Calculated properties

GaInN2 in P-3m1, trigonal by MACE-MPA-0+D3(BJ) (machine-learned potential) → volume 13.2 Å³ per atom
Ag2CuRu2 in I4/mmm, tetragonal by DFT (r2SCAN) → density of states within about 0.2 eV of the Fermi level 0.700 states/eV per atom
Hf3TiTa4Si4 in Amm2, orthorhombic by DFT-PBEsol → volume 17.2 Å³ per atom
La2NOCl in P3m1, trigonal by SevenNet-l3i5 (machine-learned potential) → lowest optical phonon at the zone centre (negative if imaginary) 84.26 cm⁻¹